First-principles data

Formula; Space group; System; Functional; Remark; Result; measured
ordered Ge0.375Si0.625; Cm; neutral missing Ge atom (v_Ge) (site 2 of 3), supercell of 32 atoms; DFT-PBEsol; -; "mean outward NN displacement Δr around the defect -0.324 Å; maximum host-atom displacement Δr_max 0.401 Å"; -
SiGe; P-6m2; Al substituting for Si, under +0.8% of biaxial strain in the (0001) plane, 6.25% Al; DFT-PBE; -; "calculated largest energy gap near the Fermi level 0.293 eV; calculated gap between the highest occupied and lowest unoccupied levels 0.000 eV"; Si0.5Ge0.5 (alloy, amorphous): optical gap 1.45 eV (film, hydrogenated a-Si,Ge:H, about 50 at.% Ge, glow discharge, Tauc plot)
S2 Se2 Te1 Zn5; Imm2; (100) surface, 6.0 Å thick; r2SCAN+D3(BJ); -; electron affinity 3.58 eV; -
Hf1 Sn2 Te8 Zr1; -; two-dimensional structure; DFT (r2SCAN); doubtful: it includes the strain energy of another functional's geometry; mixing energy relative to isostructural ZrSnTe4 and HfSnTe4 sheets 0.036 meV/atom; -